Compound	Space group	System	Method	Remark	Result	experiment
cubic perovskite BaNbO3	Pm-3m	-	isotropic Eliashberg theory in r²SCAN	-	superconducting critical temperature T_c (isotropic Migdal–Eliashberg, r2SCAN) 0.0 K	-
Zn2CoTa2O8	C2/c	-	r²SCAN, quasi-harmonic to first order	-	α_V/3 at 300 K (r2SCAN) 2.0 ppm/K; linear thermal expansivity α averaged from 300 K to 1000 K using the r2SCAN meta-GGA 3.2 ppm/K; r2SCAN Grüneisen parameter γ at 300 K 0.29; r2SCAN thermal pressure coefficient at 300 K 0.76 MPa/K	-
CoGa₂Al₆	P-62m	-	r2SCAN	-	shear modulus μ 44 GPa; modulus of elasticity in tension 113 GPa	-
16H polytype of CdI₂	P6₃mc	-	r²SCAN+rVV10	-	shear modulus μ 9 GPa; modulus of elasticity in tension 24 GPa	CdI2 (CdI2 type, P-3m1): shear modulus 8.51 GPa (298 K, Hill average of single-crystal elastic constants, Brillouin scattering)
chalcopyrite MgSnAs₂	I-42d	-	AMSET without the carriers' screening of phonons (r²SCAN's bands fitted to HSE06's, with spin-orbit coupling)	-	relative contribution of polar optical phonons to electron scattering in the pure crystal at 300 K 96 %; AMSET n-type PF_best/PF_worst at 300 K and the optimal doping for the best axis 1.0; AMSET power factor at 300 K and optimal electron doping along the most favourable axis 6.1 μW/(cm K²); AMSET n-type conductivity at 300 K for n = 10¹⁹ cm⁻³ 859 S/cm; electron mobility at n = 10¹⁹ cm⁻³ and 300 K (AMSET) 536 cm²/Vs	-
Co₃Pt₇	C2/m	-	PBEsol	-	average phonon-limited current spin polarization 40 %; highest spin polarisation of the phonon-limited conductivity along any direction 48 %; magnitude of the average transport spin polarization (electron–phonon scattering only) 40 %; phonon contribution to the resistivity at T = 300 K along the best-conducting axis 9.41 μΩ cm	-
RbNa₂NbO₄ (011) surface	P2₁/m	-	r2SCAN	-	surface formation energy 0.3 J m-2	-
Ge2SiAs3	C2/m	-	r²SCAN+D4	-	mass density 4.67 g cm⁻³; energy above the lowest-energy combination of other phases 3 meV/atom	-
HfTi₂P	Cmcm	-	Ziman's formula (on r²SCAN's electron-phonon coupling, with PBEsol's spin-orbit correction)	-	r2SCAN phonon-limited temperature coefficient of resistivity α at 300 K with any correction for spin-orbit coupling 0.387 % per K	-
NaInSe₂	R-3m	-	r²SCAN+rVV10	-	mass density 5.19 g cm⁻³; energy above the lowest-energy combination of other phases -63 meV/atom; cohesion energy 3.31 eV/atom	-
scheelite-type PbMoO₄	-	-	HSE06	-	lattice thermal conductivity along the most conductive direction at 300 K from the Boltzmann transport equation with HSE06 0.92 W/m-K	-
Fe₉O₁₀	P-1	-	HSE06, on the structure from r²SCAN+U, of the electrons alone, at long wavelengths	-	HSE06 refractive index 2.392; HSE06-calculated refractive-index anisotropy Δn 0.308	-
Ag₂GaAlTe₄ (110) surface	I-4	-	r²SCAN+rVV10	perhaps lowered by a distortion	surface formation energy 0.6 J m-2	-
GdB₂C₂	P4/mbm	-	r2SCAN	-	maximum local magnetic moment 7.00 Bohr magnetons; saturation magnetization 0.00 T; spin polarization ratio at the Fermi energy (absolute value) 0.00 %; energetic preference for ferromagnetism over the lowest-lying alternative ordering -9 meV per magnetic atom	-
Ti₄GeC₃ MAX phase	-	-	r2SCAN	-	shear modulus μ 153 GPa; modulus of elasticity in tension 366 GPa	-
BaGe3O4	P-62c	-	HSE06	-	theoretical minimum direct band gap 3.09 eV; theoretical electronic band gap E_g with SOC included 3.08 eV; mass density 5.11 g cm⁻³; energy above the lowest-energy combination of other phases 137 meV/atom	-
ZnSe	-	temperature: 300	Boltzmann equation in the hybrid HSE06	-	HSE06-BTE ⟨κ_l⟩ at 300 K 19.22 W/m-K; LTC in the most thermally resistive direction at 300 K from the phonon Boltzmann equation at the HSE06 level 19.22 W/m-K; κ_L anisotropy (max/min) at 300 K from the HSE06 phonon BTE 1.00; mean relative phonon linewidth at 300 K (BTE, HSE06) 0.90 %; coherence fraction κ_C/κ_L at 300 K (HSE06, BTE) 1.00 %	thermal conductivity 19 W/(m K) (sphalerite)
Li2Cu3Ge	R-3m	-	r2SCAN	-	atomic volume 14 Å3/atom	-
Ca₂TaMoO₆	P2₁/m	-	r²SCAN with independent particles and HSE06's gap, where absorption reaches 1 per μm	by direct transitions alone, 0.16 eV above the indirect gap	absorption onset (α = 1 μm⁻¹) 2.32 eV	-
Mg4CdS5	I-4m2	-	HSE06	-	total magnetic moment per atom 0.0 Bohr magnetons per atom	-
CdAs2	I4122	start: HSE06	G₀W₀@HSE06	-	lowest direct HSE06+G0W0 bandgap 1.50 eV; minimum direct gap minus fundamental gap (G0W0 on HSE06) 0.53 eV	-
Mg₂GaCr₃S₈	R-3m	-	r2SCAN	-	heat of formation -1.2 eV/atom	-
BaPd₂SnAs	I4/mmm	-	phonons alone in r²SCAN, at 300 K	-	electron mean free path λ at 300 K (r2SCAN) 7.9 nm	-
AgAs₃ (10-17) surface	R-3m	-	r²SCAN+rVV10	-	electron work function 4.5 eV	-
chalcopyrite CdSnP₂	I-42d	temperature: 300	r²SCAN+rVV10	-	κ_L,c(300 K) from DFT (r2SCAN) + phonon BTE 16.89 W/m-K	thermal conductivity 14 W/(m K) (chalcopyrite, 300 K)
Y₃Ge₆N₁₁	P4bm	-	r²SCAN with independent particles and HSE06's gap, where absorption reaches 1 per μm	by direct transitions alone, 0.28 eV above the indirect gap	absorption onset (α = 1 μm⁻¹) 4.32 eV	-
Lu2TeO6	P42/mnm	-	r2SCAN	-	theoretical Kane energy parameter of the lowest vertical band-to-band transition 0.00 eV	-
Fe2Co5Si	Pbam	-	r2SCAN	-	heat of formation -0.2 eV/atom	-
In₂AlN₃	P6₃mc	-	r2SCAN	-	mass density 5.98 g cm⁻³; energy above the lowest-energy combination of other phases 115 meV/atom; cohesion energy 4.29 eV/atom	-
DyFeO₃	Pnma	-	HSE06, on the structure from r²SCAN+U, of the electrons alone, at long wavelengths	-	refractive index (RI) 2.232; birefringence Δn 0.052	size of the birefringence 0.034 (orthorhombic perovskite, at 633 nm)
CrGeO₄	I4₁md	-	r²SCAN, quasi-harmonic to first order	-	α_V/3 at 300 K (r2SCAN) 5.7 ppm/K; linear thermal expansivity α averaged from 300 K to 1000 K using the r2SCAN meta-GGA 7.5 ppm/K; r2SCAN Grüneisen parameter γ at 300 K 1.36; r2SCAN thermal pressure coefficient at 300 K 4.21 MPa/K	-
Pt2Te3	R-3m	-	r²SCAN+rVV10	-	total magnetic moment per atom 0.0 Bohr magnetons per atom	-